{"formula": "Si: the Si(001) surface with 1 N and 1 H added, and 3 Si removed, structure 040bfa", "xc": "r2SCAN", "energy relative to the initial configuration [eV]": -0.94}